Calculated properties

According to PBEsol, the AuGaTe2(11-20) surface (space group R3m) (film thickness 4.5 Å) has a CBM depth below vacuum of 3.92 eV.
According to PBE+D3, the ordered Mg0.5Zn0.5O(110) surface (space group P4/mmm) (film thickness 10.6 Å) has a CBM depth below vacuum of 3.31 eV.
According to PBE+D3(BJ), an ultrathin sheet of HfSe2 (space group P6_3/mmc) (2-layer slab) has a CBM depth below vacuum of 5.57 eV.
At the PBE+D3(BJ) level, an ultrathin sheet of Li2TeO3 (space group C2/c) (2-layer slab) shows a CBM depth below vacuum of 2.10 eV.
At the PBEsol level, the double perovskite Ba2YNbO6(110) surface (film thickness 9.0 Å) shows a CBM depth below vacuum of 3.14 eV.
According to HSE06@PBE, the 2H-SiC(10-10) surface (10.7 Å thick hydrogen-passivated film) has a CBM depth below vacuum of 1.84 eV.
At the PBE+D3(BJ) level, an ultrathin sheet of ordered W0.5Mo0.5S0.5Se1.5 (space group Pmn2_1) (3-layer slab) (remark: doubtful) shows a CBM depth below vacuum of 3.67 eV.
According to HSE06, an ultrathin sheet of ordered Mo0.5W0.5S2 has a CBM depth below vacuum of 3.86 eV.
At the LDA level, an ultrathin sheet of Bi5SbTe9 (space group Cm) (1-layer) shows a CBM depth below vacuum of 4.49 eV.
According to RPBE, the (11-20) surface of CdZnS2 (space group P3m1) (7.9 Å film) has a CBM depth below vacuum of 3.76 eV.
At the optB88-vdW level, the Si2CGe(11-20) surface (space group P3m1) (film thickness 3.5 Å) shows a CBM depth below vacuum of 4.44 eV.
According to PBEsol, the In2NP(11-20) surface (space group P3m1) (film thickness 7.6 Å) has a CBM depth below vacuum of 4.60 eV.
At the HSE06 level, the Al3PAs2(11-20) surface (space group P3m1) (film thickness 8.0 Å) shows a CBM depth below vacuum of 4.04 eV.
At the PBE level, the ordered Ga0.8Al0.2As(010) surface (space group Cm) (film thickness 4.1 Å) shows a CBM depth below vacuum of 3.68 eV.
At the HSE06@PBE level, an ultrathin sheet of 2H-WSSe (1-layer) (remark: doubtful) shows a CBM depth below vacuum of 3.64 eV.
According to PBEsol+D3(BJ), an ultrathin sheet of ordered Cd0.5Mg0.5Cl2 (space group C2/m) (5-layer slab) has a CBM depth below vacuum of 3.93 eV.